First-principles data

orthorhombic Y₃Ir₂Ga₇ (Cmmm, No. 65), 193Ir Mössbauer parameters / DFT (r2SCAN) / isomer shift against Ir metal (Ir) 0.53 mm/s
monoclinic Li₂S₅O₁₆ (C2/c, No. 15) / r2SCAN shifted to the HSE06 gap / refractive index at long wavelengths 1.58 / electronic permittivity 2.51 / refractive index at 589 nm 1.60 / birefringence at long wavelengths 0.010 / birefringence at 589 nm 0.011 / Abbe number 70
tetragonal Pd₅In₂Sn (I4/mmm, No. 139) / DFT (r2SCAN) / density 10.9 g/cm³
tetragonal Ti₄FePt₅ (P4/mmm, No. 123) / DFT (r2SCAN) / unscreened plasma energy of free electrons 4.77 eV / least unscreened plasma energy over polarisations 3.26 eV / lowest plasmon 11.58 eV / sunlight absorbed by an opaque piece 42 % / daylight through a 10 nm film 26 % / width of hyperbolic range 0.00 eV
triclinic C₁₀H₁₁ClN₃O₄P (P-1, No. 2) / r2SCAN+rVV10 / mean Bader basin volume (C) 9.9 Å³ / mean Bader basin volume (H) 5.8 Å³ / mean Bader basin volume (P) 3.0 Å³ / mean Bader basin volume (O) 16.0 Å³ / mean Bader basin volume (N) 14.6 Å³ / mean Bader basin volume (Cl) 31.2 Å³
orthorhombic VW₂ (Fmmm, No. 69) / DFT (r2SCAN) / interband ε2 (3 eV) 20 / interband ε2 (5 eV) 21
tetragonal Al₁₁S₁₆ (P-4m2, No. 115) / DFT (r2SCAN) / interband ε2 (3 eV) 0.48 / interband ε2 (5 eV) 3.5
monoclinic Li₄PdHfO₆ (C2, No. 5) / hybrid DFT (HSE06) / calculated least direct gap 3.68 eV / calculated band gap with spin-orbit coupling 3.55 eV / calculated least direct gap with spin-orbit coupling 3.68 eV
monoclinic La₄YS₇ (Cm, No. 8) / r2SCAN+rVV10 / mean Bader basin volume (La) 21.4 Å³ / mean Bader basin volume (Y) 14.8 Å³ / mean Bader basin volume (S) 29.9 Å³
orthorhombic EuPdPt (Imma, No. 74) / DFT (r2SCAN) / net magnetic moment 2.3 μB/atom
monoclinic C₁₉H₁₄Cl₂O₃ (P2₁, No. 4) / r2SCAN+rVV10 / nearest neighbours (C–H) 1.08 Å / nearest neighbours (C–O) 1.21 Å / nearest neighbours (C–C) 1.33 Å / nearest neighbours (C–Cl) 1.73 Å
KCo(HCO2)3 (C2/c) / hybrid DFT (HSE06) / calculated band gap 4.7 eV
monoclinic Ta₂VC₂ (C2/m, No. 12) / DFT (r2SCAN) / elastic constant (C46) -12.6 GPa
Au8Zn3Ga2 (Cmmm) / DFT (r2SCAN) / electrons per atom (filled shells, Ga 4p) 2.7 / band centre from the Fermi level (filled shells, Ga 4p) -3.97 eV
cubic Na₆Au₂O (Fm-3m, No. 225) / hybrid DFT (HSE06) / calculated band gap 0.0 eV
cubic Pd₂AuBi (Fm-3m, No. 225) / DFT (r2SCAN) / unscreened plasma energy of free electrons 6.17 eV / lowest plasmon 11.24 eV / sunlight absorbed by an opaque piece 39 % / daylight through a 10 nm film 23 % / mean interband ε2 from 800 to 2500 nm 23